Computed values

An indium atom occupying a zinc lattice site (8-fold site) in Au1 Ir2 Zn3 in C2/m (1 in every 12 substituted) was studied in HSE06, where its energy of substitution equals 0.6 eV.
Within PET-MAD-S 1.6 (machine-learned potential), a bismuth atom occupying a tin lattice site in Ag2 Be1 S4 Sn1 in I$\bar{4}$2m (1 in every 4 substituted) is found to have an energy of substitution of 1.3 eV.